Simulation summary

1. Al (Fm3̄m, no. 225), Iᵢ migration, kick-out geometry at rest (I replaces Al, which is ejected), at the highest saddle point of 3D diffusion, 6 nearest-neighbour Al, Al host atoms relaxed off their sites: r²SCAN vibrational energy ħω of I in the fixed host (lowest of three modes) 13 meV, vibrational energy ħω of I in the fixed host (middle of three modes) 14 meV, vibrational energy ħω of I in the fixed host (highest of three modes) 26 meV